Computed values

Q: What does PET-OMat-S (machine-learned potential) give for HgZnSTe in #160?
A: The G_VRH is 16.97 GPa, the VRH-averaged elastic modulus E is 45.06 GPa, the elastic stiffness coefficient c11 is 65.07 GPa, the elastic stiffness coefficient c12 is 28.88 GPa, the elastic stiffness coefficient c13 is 29.76 GPa and the elastic stiffness coefficient c33 is 88.60 GPa.

Task: estimate the PET-MAD-S 1.6 (machine-learned potential) result for scandium indium nitride (ScInN2) in #12.
Answer: E_f -1.06 eV/atom